r2SCAN+D3(BJ) run on monoclinic mercury monoxide (HgO) (space group C2/c), Zn substitutional on Hg, 1-in-18 replacement finished: computed widest gap near the Fermi level = 1.537 eV, computed gap between filled and empty levels = 1.537 eV [lab value: undoped HgO (Pnma): band gap 2.21 eV (300 K)]
rVV10 run on monoclinic HfPt4S4Se6 (space group Cm), 2D sheet, layer count 2 (remark: doubtful) finished: ionization potential = 5.41 eV
MACE-MPA-0 (machine-learned potential) run on monoclinic MgY2Ni9 (space group C2/m), La substitutional on Y, 1-in-6 replacement finished: substitution energy = 0.37 eV
PBEsol run on tetragonal MgAl2Se4 (space group P-42m), P substitutional on Se, 1-in-16 replacement finished: substitution energy = 2.01 eV
PBEsol run on HfVTa2Ge2 (space group I4mm) finished: elastic constant C33 = 328.0 GPa, elastic constant C44 = 34.16 GPa, Poisson's ratio (Hill average) = 0.395
LDA run on rhombohedral InTeS2 (space group R-3m), (11-20) face, thickness t = 5.7 Å (remark: doubtful: the k-mesh, or the interpolation on it, may be too coarse) finished: density of states within about 0.2 eV of the Fermi level = 0.293 states/eV per atom
PET-OMat-S (machine-learned potential) run on TaTi4C5 (space group I4/m), (001) surface, 8.7 Å film finished: surface energy = 1.55 J/m²
r²SCAN run on monoclinic Mg3In2SnO8 (space group Cm) finished: lattice constant a = 17.31 Å, lattice constant b = 3.407 Å, lattice constant c = 5.888 Å